DFT results

formula; space group; case; method; remark; result
non-polar orthorhombic (Pbcn) Hf0.5Zr0.5O2 with Al on 12.5% of the cation sites and W on 6.25% of the cation sites; -; stress-free, one quasi-random Hf13Zr13Al4W2O64 cell; r2SCAN+rVV10; not checked against measurements; "shortest cell edge in the pseudocubic setting 4.890 Å; middle pseudocubic lattice parameter 5.119 Å; longest pseudocubic lattice parameter 5.593 Å"
monoclinic HfO2; P21/c, monoclinic; sulfur–nitrogen defect pair (S_O–N_O), charge 0, spin 1/2, on the O site with 4 Hf at a mean 2.20 Å and the O site with 3 Hf at a mean 2.08 Å, about C1 symmetry, nucleus: O with 3 Hf at 2.02 to 2.23 Å, 4.86 Å from the atom with the most spin; HSE06; this charge is never the stable one; "isotropic ¹⁷O hyperfine constant A_iso -6.27 MHz; ¹⁷O dipolar hyperfine coupling T (A∥ = a_iso + 2T) -4.29 MHz; e²qQ/h for ¹⁷O 0.98 MHz; ηQ 0.72; net spin within the atom's Voronoi cell 0.026 electrons; s contribution to the site's PAW-sphere spin magnetisation 0.001 electrons"
V_Ga near the Al2O3/(110)-oriented In0.5Ga0.5As interface; -; In0.5Ga0.5As side of interface 2, 9.1 Å in, lower In0.5Ga0.5As (110) face against Al2O3, 4 As first neighbours; HSE06; "one site in one model; a metastable level; this method missed its lab check"; "defect transition level (-1/-2) above EV of In0.5Ga0.5As 0.24 eV; E_CBM(In0.5Ga0.5As) − ε(-1/-2) 0.28 eV; (-1/-2) charge transition level above the VBM of amorphous Al2O3 3.60 eV; separation between the amorphous Al2O3 conduction-band edge and the -1/-2 trap level, EC − Et 1.83 eV; defect transition level (-2/-3) above EV of In0.5Ga0.5As 0.38 eV; E_CBM(In0.5Ga0.5As) − ε(-2/-3) 0.14 eV"
(101)-oriented α-cristobalite SiO2 with 4.9 × 10¹⁴ surface F atoms/cm²; -; "C atom (bonded to 3 H and N; one of 8 alike) of intact adsorbed Sn(NMe2)4, coverage = 0.61/nm2"; PBEsol ΔSCF on r2SCAN+rVV10 geometries; not checked against measurements; C 1s binding energy shift with respect to C bound to 3 H and one N in gas-phase TDMASn 0.78 eV
step SiH4* + Cl* → SiH3* + HCl* on Si-terminated TaSi2(10-12) at a pre-existing Cl coverage of 9.2 per nm²; -; A = 1.53 nm²; harmonic transition-state theory on RPBE//rev-vdW-DF2; "the surface itself rearranges; the layer rearranges into a higher form than its reference, and a lower one may exist; the layer has a lower arrangement that the search missed; the barrier may be too high, as the path starts above the reactants' lowest state; may include a further rebuilding of the surface; the layer is metastable; only an estimate, as no saddle converged"; common logarithm of the rate constant of the back reaction in s⁻¹ per site, at 300 °C and unit coverages -14.6
amorphous multicomponent oxide with In, Ga and Zn cations in a mole ratio of 1:2:1; -; "O atom (bonded to 2 Ga and 1 Zn; 3.09 Å from the defect) at interstitial H (charge -1; as H on metal; nearest metals Zn at 1.6 Å, Ga at 1.9 Å, Ga at 3.0 Å, Ga at 3.1 Å and Ga at 3.2 Å)"; LAK on r2SCAN geometries; "such values missed their lab check; a learned potential made the glass; usually not the lowest form at this charge; the sign means little, as η is near 1"; ¹⁷O quadrupole coupling C_Q (eQV_zz/h) -4.67 MHz
monoclinic ZrO2; -; vacancy–magnesium defect pair (Vac_O–Mg_Zr), net charge -1, electron spin 1/2, host O site with 3 bonds to Zr averaging 2.09 Å, symmetry close to C1; r2SCAN on HSE06 geometries; -; "total magnesium spin population 0.05 electrons; total oxygen spin population 0.29 electrons; total zirconium spin population 0.66 electrons"
zinc blende SiGe; -; vacancy–carbon defect pair (Vac_Ge–C_Si), ordered alloy, total magnetic moment 1 μB for q = -1 and 0 μB for q = -2; HISS; "the same atoms are lower as another defect; such values missed their lab check"; "lattice relaxation energy in charge state -1, starting from the relaxed structure of charge state -2 0.19 eV; S (q = -1, from the q = -2 geometry) 7.7; effective harmonic phonon energy of the q = -1 potential energy curve in the -1/-2 configuration coordinate diagram 25 meV; lattice relaxation energy in charge state -2, starting from the relaxed structure of charge state -1 0.17 eV; S (q = -2, from the q = -1 geometry) 7.0; effective harmonic phonon energy of the q = -2 potential energy curve in the -1/-2 configuration coordinate diagram 24 meV"
an O vacancy with added NH near the interface of amorphous Al2O3 on amorphous SiO2; -; 0.6 Å into the amorphous Al2O3 from interface 1; HISS; "one site in one model; shallow levels aren't counted"; "thermodynamically stable charge state with EF at the valence band maximum of amorphous Al2O3 2 e; q at EF = E_CBM of amorphous Al2O3 0.00 e"
2H-MoS2; -; fluorine–carbon defect pair (F_S–C_S), 2H phase, experimental lattice parameters, -1 charge state, Cs symmetry; r²SCAN; -; "mean separation of the defect's carbon atom from 3 neighbouring molybdenum atoms 1.972 Å; mean separation of the defect's fluorine atom from 2 neighbouring molybdenum atoms 2.226 Å; total spin magnetic moment 0 Bohr magnetons"
P-4m2 Si3Ge with 1.9×10²⁰ Ga atoms/cm³ occupying 1.56% of the Ge positions; -; non-SOC calculation, ordered alloy host at its undoped r2SCAN lattice constants, periodic neutral impurity array; TASK on r2SCAN geometries; not checked against measurements; number of mobile holes per impurity atom 1
a shorted capacitor of tetragonal (P42/nmc) HfO2 (100) between Ir(110) electrodes; -; 8 cation planes thick, clamped to the polar phase's lattice, pseudocubic indices, fourfold axis in the plane along the polar phase's long axis, fcc Ir strained to fit the film, abrupt single-domain model; PBEsol on r2SCAN+rVV10 geometries; not checked against measurements; "change in the capacitor's total energy on going from the polar film to this phase 68 meV per formula unit; interface-and-field contribution to the energy relative to the polar capacitor -0.14 J m-2"
TiN(111), with a full layer of O in the places of the next N, and H on one O in three; -; "band of the Mo-Cl stretch of Cl bonded to Mo (mixed with the motion of the slab's own bonds; one mode per cell) at the reacting site after the step O-H* + MoO2Cl2 → O-MoO2Cl* + HCl, 0.9 nm² cell"; PBEsol; "such values missed their lab check in r2SCAN+rVV10; an idealized termination; the product may have lower forms"; harmonic wavenumber 435 1/cm
initially bare Ir(100), after adsorbing 3.4 O per nm²; -; 1.18 nm² cell; r2SCAN+rVV10; -; "⟨q_Bader⟩ before modification, surface Ir sites taking up 1 added O -0.06 e; q_Ir from Bader analysis, averaged over surface Ir with 1 bonded added O, after modification 0.34 e; initial mean bond distance to back-bonded Ir neighbors, intact bonds, for surface Ir that takes up 1 added O 2.673 Å; final mean length of surviving Ir–Ir back bonds at surface Ir coordinated by 1 added O 2.716 Å"
pristine copper (111) substrate; -; "C atom (bonded to 2 H, O and C; one of 3 alike) of intact adsorbed (3-aminopropyl)triethoxysilane, coverage = 0.67/nm2"; PBEsol ΔSCF on r2SCAN+rVV10 geometries; not checked against measurements; core-level C 1s binding-energy shift (relative to C bonded to 2 H, O and C in gaseous APTES, after adding the adsorbate-free surface's work function) -0.87 eV
bare (10-10) β-Si3N4; -; "C atom (in C6H17HfN3; bonded to 2 H and N, and to N of the surface) of reacted Hf(NMe2)4 (split into C6H17HfN3 (on N and Si), H (on N) and C2H6N (on Si)), coverage = 0.76/nm2"; r2SCAN+rVV10; other products may be lower; "d(C–H) 1.10 Å; d(C–N) 1.45 Å; adsorbate–substrate bond distance d(C–N) 1.46 Å; vertical position with respect to the top non-H surface atom prior to adsorption 1.4 Å"
rupture of the silicon–carbon bond of the low-k organosilicate model compound Si(OH)2F-CH3 by the combined action of HF and H3O⁺ in an aqueous medium; -; microsolvated by 3 additional H2O, c(preassociated etchant) = 1 mol/L, associative path; ωB97M-V/C-PCM//B3LYP-D4; this method missed its lab check; "ΔGRC relative to isolated reactants (T = 25 °C) 28.1 kJ mol⁻¹; Gibbs free energy of the first transition state (Si-F bond formation and H transfer) relative to the separated reactants at 25 °C 69.2 kJ mol⁻¹; G_rel of the intermediate (adduct, 25 °C, separated reactants as reference) 49.2 kJ mol⁻¹; ΔG‡(TS2) with respect to the separated reactants for Si–C scission with H transfer at 25 °C 156.8 kJ mol⁻¹; Gibbs free energy of the product complex relative to the separated reactants at 25 °C -79.3 kJ mol⁻¹"
wurtzite GaN; P63mc; Mn on Ga's site next to Sc on Ga's site, charge -1, spin 5/2, about Cs symmetry; r2SCAN on HSE06 geometries; -; "total gallium spin population 0.13 electrons; total manganese spin population 4.46 electrons; total nitrogen spin population 0.39 electrons; total scandium spin population 0.03 electrons"
(0001) face of wurtzite-structure ZnO after hydroxylation, carrying 5.6 OH bridges per nm²; -; "surface Zn atom (bonded to 4 O; 1.3 Å below the adsorbate-free surface's top heavy atom; one of 3 alike) beside the adsorbed product of the step O-H* + InEt3 → O-InEt2* + C2H6, coverage = 0.92/nm2"; r2SCAN ΔSCF on r2SCAN+rVV10 geometries; "its lab check passed, but had no case like this; the slab has an unscreened polarization field; the slab's own field lowers the top's lines by roughly 0.2 eV against the substrate's; its calibration, in a metal, may not carry over; the product may have lower forms"; Zn 2p3/2 core ionization energy (relative to the vacuum level of the surface with no adsorbate, calibrated using one experimental peak) 1024.64 eV
Co; P63/mmc; step along [-12-10] (that of faces tilted towards (0001)) on the (10-11) surface, unreconstructed, terrace ending in a close pair of planes, one layer high, from the vicinal (20-23) surface with terraces 10.0 Å wide, lowest-energy edge termination in PBEsol, whose least coordinated atom is Co with 7 neighbours; r2SCAN+rVV10 on rescaled PBEsol geometries; such dipoles came out smaller than the few measured ones; step-induced dipole moment μ per edge repeat (μ > 0 lowers the work function) 0.092 D
amorphous multicomponent oxide with In, Ga and Zn cations in a mole ratio of 5:1:6; -; O atom (bonded to 1 In and 3 Zn at 1.94 to 2.22 Å), non-defective cell, melt-quench realization 5; r2SCAN with semicore states; "such values missed their lab check; a learned potential made the glass"; ¹⁷O quadrupole coupling C_Q (eQV_zz/h) 1.32 MHz
4H-SiC; -; chlorine–beryllium defect pair (Cl_C–Be_Si), 4H polytype, charge 0, spin 1/2, on the hexagonal site of C and the quasi-cubic site of Si, about C1 symmetry, nucleus: C with 4 Si at 1.88 to 1.90 Å, 4.4 Å from the atom with the most spin; r2SCAN on HSE06 geometries; -; net spin within the atom's Voronoi cell 0.016 electrons
S at the coincidence interface of Cu(111) with two sheets of 2H-MoS2; -; lowest-energy site, one solute atom per 1.04 nm², 19:12 surface unit cell match, twist angle 6.6°, MoS2 strain -0.2% and -0.2%; r2SCAN+rVV10; an idealized interface, with no sites tried inside the MoS2; "d_min(S-Cu) at the S solute 2.37 Å; nearest S neighbor distance of the S solute 3.23 Å; Bader charge on the S solute atom -0.78 e; Voronoi polyhedral volume of the S solute atom 12.8 Å³"
HfZrO4; Pc, monoclinic; hydrogen–titanium defect pair (H_i–Ti_Hf), polar orthorhombic phase, Hf and Zr in alternate (001) planes, charge -2, spin 1/2, about C1 symmetry, nucleus: O with 1 Ti at 2.05 Å, 2 Zr at 2.06 to 2.09 Å and 1 H at 2.32 Å, 2.05 Å from the atom with the most spin; PBEsol on HSE06 geometries; -; "isotropic ¹⁷O hyperfine constant A_iso 2.88 MHz; ¹⁷O dipolar hyperfine coupling T (A∥ = a_iso + 2T) -0.96 MHz; e²qQ/h for ¹⁷O 1.13 MHz; net spin within the atom's Voronoi cell -0.003 electrons"
amorphous InGaZnO4; -; "O atom (neighbours Ga at 1.77 Å (which has 4 O), Ga at 1.82 Å (4 O); 3.6 Å from the defect) at an O vacancy with one H 2.1 Å away (charge -1; as H on metal; the missing O was bonded to 1 Ga and 2 Zn; the metals nearest to the vacant site are Zn at 1.4 Å, Ga at 1.6 Å, Zn at 2.8 Å, Zn at 3.4 Å and Zn at 3.6 Å)"; LAK ΔSCF on r2SCAN geometries; "not checked against measurements; a learned potential made the glass; metals trap two of the electrons, and in HSE06 such forms are almost never as stable as charge +1; without the cell's charged background, about 0.2 eV higher per unit of positive charge"; O 1s XPS binding energy shift vs. the mean over O atoms in the defect-free film -0.15 eV
ZnTe; F-43m; N on Te's site, charge -1, no free-carrier scattering, 1e20 defects/cm³; PBEsol (partly with r2SCAN force constants) + T-matrix and Boltzmann transport; "the same calculation in r2SCAN missed its lab check on dopants that give free carriers; the defect's scattering is probably a little low"; "mean phonon relaxation rate due to defect scattering at 0.5 THz 0.14 ns⁻¹; mean phonon relaxation rate due to defect scattering at 1 THz 3.6 ns⁻¹; mean phonon relaxation rate due to defect scattering at 1.5 THz 37 ns⁻¹; mean phonon relaxation rate due to defect scattering at 2 THz 87 ns⁻¹"
SiH3Cl* → SiH3* + Cl* on the Si-terminated NbSi2(10-12) surface with 3.9 N(CH3)2/nm² preadsorbed; -; A = 1.53 nm²; harmonic transition-state theory on RPBE//rev-vdW-DF2; "the layer rearranges into a higher form than its reference, and a lower one may exist; any barrier to entering the layer is left out; only an estimate, as no saddle converged"; log₁₀ of the reaction probability per gas-surface collision at 300 °C, without blocking by the layer -15.0
H2C2O4-mediated scission of the Al–N bond of the AlN cluster model Al(OH)2(H2O)-NHAl(OH)2(H2O) in water; -; 3 additional explicit waters, etchant concentration 1 mol/L, via initial coordination of the entering group to the metal; ωB97M-V/SMD//B3LYP-D4; "this method missed its lab check; the metal has fewer neighbors than in many solids, so may react far more easily than its film; the metal may hold too few waters; ωB97M-V's barriers on metals are below measured ones; forms with a further bridge, which can be much lower, were left out"; "largest free energy barrier at 25 °C measured from the reactants or any preceding minimum 72.4 kJ mol⁻¹; common logarithm of the transition-state theory (TST) rate per bond per second in 1 molar etchant at 25 °C 0.1"
Ni3Al; Pm-3m, cubic; ordered fcc (L1_2), tensile axis ∥ [110], σij = 0 except for the axial component; PBEsol; -; "transverse strain perpendicular to the loading direction and to [001] at 1% tensile strain 0.1 %; transverse strain perpendicular to the loading direction and to [001] at 2.5% tensile strain 0.3 %; transverse strain perpendicular to the loading direction and to [001] at 5% tensile strain 0.7 %; transverse strain perpendicular to the loading direction and to [001] at 6.2% tensile strain 1.1 %; transverse strain perpendicular to the loading direction and to [001] at 7.5% tensile strain 1.4 %; transverse strain perpendicular to the loading direction and to [001] at 10% tensile strain 2.3 %"
amorphous In-Ga-Zn oxide (In:Ga:Zn = 2:1:1); -; "Ga atom (with a share of the trapped electrons; neighbours O at 1.88, 1.92 and 1.99 Å; nearest metal Zn at 2.55 Å; 1.58 Å from the defect) at an O vacancy with one H 3.1 Å away (charge -1; as H on metal; the missing O was bonded to 1 Ga and 2 Zn; the metals nearest to the vacant site are Zn at 1.6 Å, Ga at 1.6 Å, Zn at 2.2 Å, Zn at 2.6 Å and In at 3.3 Å)"; r2SCAN ΔSCF; "not checked against measurements; a learned potential made the glass; the structure isn't a minimum in HSE06; it may ionize in a larger cell; metals trap two of the electrons, and in HSE06 such forms are almost never as stable as charge +1; without the cell's charged background, about 0.2 eV higher per unit of positive charge"; Ga 2p XPS binding energy shift vs. the mean over Ga atoms in the defect-free film -0.71 eV
amorphous multicomponent oxide with In, Ga and Zn cations in a mole ratio of 2:3:1; -; "Ga atom (bonded to 4 O; 3.28 Å from the defect) at an O vacancy (charge 0; the missing O was bonded to 1 In and 2 Ga; nearest metals Ga at 1.5 Å, In at 1.9 Å, Ga at 2.4 Å, Ga at 3.3 Å and Ga at 3.7 Å)"; HSE06 on r2SCAN geometries; "such values missed their lab check; a learned potential made the glass"; gallium-71 quadrupolar coupling C_Q 31.0 MHz
zinc-blende GaP; F-43m; interstitial Ti, in the lowest form on its migration path; HSE06; not checked against measurements; "V_rel (q = +1, EF = VBM) 11.8 Å³; relaxation volume in charge state +1 with the Fermi level at the conduction band minimum 8.6 Å³"